Formula	Symmetry	Case	Functional	Result	lab value
Te2Se	P3m1	-	r2SCAN+D4	theoretical density 6.07 g/cc; E_compound − E_competing phases 57 meV atom⁻¹	-
AgSbSe	Pnma	-	r2SCAN+rVV10	theoretical density 5.91 g/cc; E_compound − E_competing phases 70 meV atom⁻¹; E_coh 2.98 eV atom⁻¹	-
V32C15F	C2	treated as non-magnetic	r2SCAN	theoretical density 5.85 g/cc; E_coh 6.08 eV atom⁻¹; DOS(E_F) 0.377 per eV per atom	-
beta-tin	I41/amd	-	HSE06	theoretical density 7.23 g/cc	density 7.31 g/cm³ (β (white), 293 K)
InGd3O6	Ia-3	-	r2SCAN	theoretical density 7.50 g/cc; E_compound − E_competing phases 43 meV atom⁻¹; E_coh 6.36 eV atom⁻¹	-
chalcopyrite silver aluminum selenide	-	-	r2SCAN+rVV10	theoretical density 5.01 g/cc; E_compound − E_competing phases -40 meV atom⁻¹; E_coh 3.79 eV atom⁻¹	density 5.07 g/cm³ (chalcopyrite, X-ray)
Nb8Ti8TmLa7Ba12O60	P3m1	-	r2SCAN	theoretical density 6.29 g/cc; E_compound − E_competing phases 46 meV atom⁻¹	-
ZnTi5N6	C2/m	-	r2SCAN	theoretical density 5.64 g/cc; E_compound − E_competing phases 56 meV atom⁻¹; E_coh 6.08 eV atom⁻¹; DOS(E_F) 0.36 per eV per atom	-
GaCdCuS3	I-42d	-	r2SCAN	theoretical density 4.58 g/cc; E_compound − E_competing phases 24 meV atom⁻¹; E_coh 3.50 eV atom⁻¹	-
RhHfGe	Pnma	-	r2SCAN	theoretical density 12.02 g/cc; E_compound − E_competing phases -83 meV atom⁻¹; E_coh 6.19 eV atom⁻¹; DOS(E_F) 0.63 per eV per atom	-
alpha-gallium oxide	-	treated as non-magnetic	r2SCAN	theoretical density 6.46 g/cc; E_coh 4.91 eV atom⁻¹	Ga2O3 (C2/m): cohesive energy 4.94 eV per atom (heats of formation); Ga2O3 (corundum, R-3c): density 6.44 g/cm³ (calculated from unit cell)
MgHgSi2As4	I-4	-	r2SCAN	theoretical density 5.09 g/cc; E_compound − E_competing phases 17 meV atom⁻¹; E_coh 3.11 eV atom⁻¹	-
K3SnSe3	P21/c	-	r2SCAN	theoretical density 3.32 g/cc; E_compound − E_competing phases -14 meV atom⁻¹; E_coh 3.10 eV atom⁻¹	K3SnSe3 (monoclinic): density 3.395 g/cm³ (203 K, X-ray density)
CrFe8Li16B7O32	C2	-	HSE06	theoretical density 3.23 g/cc; E_compound − E_competing phases 67 meV atom⁻¹	-
BaCa(CO3)2 (barium calcium carbonate)	P321	-	r2SCAN	theoretical density 3.70 g/cc; E_compound − E_competing phases 0 meV atom⁻¹; E_coh 6.08 eV atom⁻¹	density 3.75 g/cm³ (paralstonite)
V24Bi7AsO72	C2	-	r2SCAN	theoretical density 4.08 g/cc; E_compound − E_competing phases 53 meV atom⁻¹; E_coh 5.48 eV atom⁻¹	-